DFT results

compound  symmetry  case  functional  remark  surface energy [J/m²]  observed
orthorhombic MoTi(100) slab  Cmmm  10.9 Å thick film  SCAN  doubtful: it includes the strain energy of another functional's geometry  2.66  -
B1 zinc(II) oxide(110) slab  -  7.7 Å thick film  MACE-MPA-0+D3(BJ) (machine-learned potential)  -  1.88  -
gamma-TiAl  P4/mmm  (110) surface, 10.0 Å film  SevenNet-l3i5 (machine-learned potential)  -  1.52  -
tetragonal tantalum disilicide(001) slab  I4/mmm  12.3 Å thick film  CHGNet 0.3.0 (machine-learned potential)  -  0.66  -
BaSnGe2  Cmcm  (001) surface, 7.8 Å film  revPBE+D3(BJ)  -  0.81  -
tetragonal Al2NiRu(110) slab  P4/mmm  12.6 Å thick film  SevenNet-l3i5 (machine-learned potential)  -  1.77  -
orthorhombic SRO(001) slab  -  11.1 Å thick film  PBE+rVV10L  doubtful: it includes the strain energy of another functional's geometry  1.32  -
ScGa  Pm-3m  (110) surface, 4.7 Å film  DFT (PBEsol)  doubtful: it includes the strain energy of another functional's geometry  1.35  -
trigonal In2NAs(11-20) slab  P3m1  7.7 Å thick film  DFT (PBEsol)  -  0.29  -
gray antimony (Sb)  -  (0001) surface plane, 18.4 Å thick film  PET-OMat-S (machine-learned potential)  -  0.19  -
orthorhombic TiGeSi(110) slab  F222  8.4 Å thick film  rSCAN  doubtful: it includes the strain energy of another functional's geometry  1.96  -
Mo2Cr  I4/mmm  (110) surface, 6.5 Å film  DFT (PBE)  doubtful  2.85  -
orthorhombic Ta2AsP(010) slab  Imm2  3.4 Å thick film  PET-MAD-S 1.6 (machine-learned potential)  -  1.89  -
tetragonal aluminium vanadate(100) slab  I-4m2  7.4 Å thick film  PET-OMat-S (machine-learned potential)  -  0.27  -
L21 SnFeRu2(110) slab  -  8.7 Å thick film  MACE-MPA-0 (machine-learned potential)  -  1.64  -
orthorhombic Ni4GeSi(010) slab  Pmn21  10.0 Å thick film  PET-OMat-S (machine-learned potential)  -  1.85  -
L21 InAu2Lu(110) slab  -  4.9 Å thick film  DFT (PBE)  -  0.79  -
tetragonal PNbS4(100) slab  I-4  14.1 Å thick film  r2SCAN meta-GGA  doubtful: the cells may differ in a second way, such as a distortion that only some of them made, so their differences needn't come from the stated change  -0.06  -
tetragonal Ag2SrSi2(100) slab  I4/mmm  4.4 Å thick film  DFT (PBE)  -  0.91  -
trigonal GaInP2(11-20) slab  P3m1  4.0 Å thick film  PET-OMat-S (machine-learned potential)  -  0.45  -
β-silicon nitride(0001) slab  -  5.8 Å thick film  PET-MAD-S 1.6 (machine-learned potential)  -  2.89  Si3N4 (phase not stated): mean surface energy = 1.8 J/m² (powder, clean, not oxidised)
rhombohedral CoRh(11-20) slab  R-3m  4.0 Å thick film  AM05  doubtful: it includes the strain energy of another functional's geometry  2.83  -
hexagonal SiSn(11-20) slab  P63/mmc  3.8 Å thick film  PET-OMat-S (machine-learned potential)  -  0.50  -
tetragonal Al4CuRu(100) slab  P4/nmm  4.1 Å thick film  DFT (PBE)  -  1.31  -